[rMS-RPBEl] InSc₂Zn (P4/mmm, no. 123), applied [100]–[001] shear of +6.75%: average DOS within approximately ±0.2 eV of the Fermi level = 0.735 states/eV per atom, ⟨vF⟩ = 3.114 10⁵ m/s, strain energy per atom = 20.82 meV atom⁻¹, shear stress τ = 4.555 GPa
[r2SCAN-L] Co₂RhTi (I4/mmm, no. 139), at a pressure of 4.5 GPa: average DOS within approximately ±0.2 eV of the Fermi level = 1.173 states/eV per atom, ⟨vF⟩ = 2.249 10⁵ m/s
[GGA-PBEsol] AgCu₂Ga (P6̄m2, no. 187): average DOS within approximately ±0.2 eV of the Fermi level = 0.224 states/eV per atom, ⟨vF⟩ = 9.786 10⁵ m/s, polycrystalline shear modulus in the Voigt-Reuss-Hill approximation = 46.06 GPa, Young's modulus (Voigt–Reuss–Hill average) = 123.5 GPa, C11 = 189.1 GPa, C12 = 103.5 GPa
[MS1] Cu₄PdYb (F4̄3m, no. 216) (remark: doubtful): average DOS within approximately ±0.2 eV of the Fermi level = 0.229 states/eV per atom
[HSE12+SOC] Mg2YN (R-3m): average DOS within approximately ±0.2 eV of the Fermi level = 0.238 states/eV per atom, ⟨vF⟩ = 4.087 10⁵ m/s
[AM05+SOC] LaSi₆Y₂ (P6/mmm, no. 191) (remark: doubtful): average DOS within approximately ±0.2 eV of the Fermi level = 0.541 states/eV per atom
[DFT-LDA] LiRh₂Ti (P4/mmm, no. 123): average DOS within approximately ±0.2 eV of the Fermi level = 0.399 states/eV per atom, ⟨vF⟩ = 5.771 10⁵ m/s
[GGA-PBEsol] Ni3Al (I4/mmm): average DOS within approximately ±0.2 eV of the Fermi level = 1.265 states/eV per atom, ⟨vF⟩ = 1.840 10⁵ m/s, ħω_p (directional average) = 4.282 eV, unscreened plasma energy in the basal plane = 3.775 eV, c-axis Drude plasma frequency = 5.149 eV, orientation-averaged ρλ product = 8.319 10⁻¹⁶ Ω m²
[revTPSS] HfInZn (P4/nmm): average DOS within approximately ±0.2 eV of the Fermi level = 0.546 states/eV per atom
[HSE] SrAg2Y (Fm-3m), on the lattice of SrMg2Y: average DOS within approximately ±0.2 eV of the Fermi level = 0.817 states/eV per atom, ⟨vF⟩ = 5.494 10⁵ m/s
[HSE12s] CoMo (P4/mmm, no. 123): average DOS within approximately ±0.2 eV of the Fermi level = 0.401 states/eV per atom, ⟨vF⟩ = 8.372 10⁵ m/s
[AM05] NiPdSnTi (F4̄3m, no. 216): average DOS within approximately ±0.2 eV of the Fermi level = 0.651 states/eV per atom, ⟨vF⟩ = 3.187 10⁵ m/s
[GGA-PBEsol] Au₂MgSc (Fm3̄m, no. 225): average DOS within approximately ±0.2 eV of the Fermi level = 0.507 states/eV per atom, ⟨vF⟩ = 7.412 10⁵ m/s, ħω_p (directional average) = 6.571 eV, orientation-averaged ρλ product = 9.121 10⁻¹⁶ Ω m²
[rSCAN] Hf₃IrZr₂ (R3̄m, no. 166): average DOS within approximately ±0.2 eV of the Fermi level = 0.979 states/eV per atom
[optB86b-vdW] C₂NbSi₂Ti₃ (Pmm2, no. 25): average DOS within approximately ±0.2 eV of the Fermi level = 0.676 states/eV per atom
[mBEEF] Al₅CuTi₂ (Cmmm, no. 65): average DOS within approximately ±0.2 eV of the Fermi level = 0.324 states/eV per atom
[rMS-RPBEl] Ag₂Au₂In (C2/m, no. 12): average DOS within approximately ±0.2 eV of the Fermi level = 0.278 states/eV per atom
[HSE12s] AuHf₂W (P4/mmm, no. 123): average DOS within approximately ±0.2 eV of the Fermi level = 0.675 states/eV per atom, ⟨vF⟩ = 4.568 10⁵ m/s, polycrystalline shear modulus in the Voigt-Reuss-Hill approximation = 53.65 GPa, Young's modulus (Voigt–Reuss–Hill average) = 144.6 GPa, C11 = 239.9 GPa, C12 = 142.6 GPa
[GGA-PBEsol] BaCoP₂Pt (I4̄m2, no. 119): average DOS within approximately ±0.2 eV of the Fermi level = 0.688 states/eV per atom, spin polarisation near the Fermi level = 9.09 %, polycrystalline shear modulus in the Voigt-Reuss-Hill approximation = 43.75 GPa, Young's modulus (Voigt–Reuss–Hill average) = 112.5 GPa, C11 = 159.4 GPa, C12 = 46.31 GPa
[HISS] Ga₃Hf₂Zr (Cmmm, no. 65), +2.25% biaxial strain in (001), no Poisson relaxation: average DOS within approximately ±0.2 eV of the Fermi level = 0.517 states/eV per atom, strain energy per atom = 15.41 meV atom⁻¹, half-trace of the in-plane stress tensor (compression negative) = 5.644 GPa
[GGA-PBEsol] CuPt4 (I4/m), -1.6% biaxial strain in the (001) plane: average DOS within approximately ±0.2 eV of the Fermi level = 1.244 states/eV per atom, strain energy per atom = 4.956 meV atom⁻¹, half-trace of the in-plane stress tensor (compression negative) = -3.795 GPa
[rVV10] BRu₆Ti₂ (Fm3̄m, no. 225): average DOS within approximately ±0.2 eV of the Fermi level = 1.260 states/eV per atom
[mBEEF] SeTe₅Zr₃ (P3m1, no. 156), ε_biax = -1.6% in the (0001) plane: average DOS within approximately ±0.2 eV of the Fermi level = 0.238 states/eV per atom
[DFT-LDA] InVZr₂ (P4/mmm, no. 123), constrained to the Zr₂TaIn lattice: average DOS within approximately ±0.2 eV of the Fermi level = 1.290 states/eV per atom, ⟨vF⟩ = 2.277 10⁵ m/s, maximum local spin moment = 0.001 Bohr magnetons
[v2-sregTM] N₂NbZr (Pmmn, no. 59): average DOS within approximately ±0.2 eV of the Fermi level = 0.416 states/eV per atom
[vdW-DF3-opt1] PdPt₂Si (Fmmm, no. 69): average DOS within approximately ±0.2 eV of the Fermi level = 0.243 states/eV per atom
[LAK] C₂GeMo₄Sb (P6̄m2, no. 187), constrained to the Nb₄GeC₂Sb lattice: average DOS within approximately ±0.2 eV of the Fermi level = 0.578 states/eV per atom
[r2SCAN+D3(BJ)-ATM] GeLuZr (P4/nmm, no. 129), constrained to the ScZrGe lattice: average DOS within approximately ±0.2 eV of the Fermi level = 0.575 states/eV per atom
[GGA-PBEsol] GeMoO₂ (R3̄m, no. 166) (remark: doubtful): average DOS within approximately ±0.2 eV of the Fermi level = 0.335 states/eV per atom
[HSE] CaYPt2 (P4/mmm), +1.5% uniaxial strain along [001], other dimensions held: average DOS within approximately ±0.2 eV of the Fermi level = 0.426 states/eV per atom, strain energy per atom = 1.561 meV atom⁻¹, σ_uniaxial (tensile > 0) = 1.844 GPa
[HSE] MAX-phase CGaNb₂, ε_biax = +2.4% in the (101̄0) plane: average DOS within approximately ±0.2 eV of the Fermi level = 0.348 states/eV per atom, strain energy per atom = 19.66 meV atom⁻¹, half-trace of the in-plane stress tensor (compression negative) = 8.687 GPa
[HSE] Ga4NPAs2 (Amm2): average DOS within approximately ±0.2 eV of the Fermi level = 0.041 states/eV per atom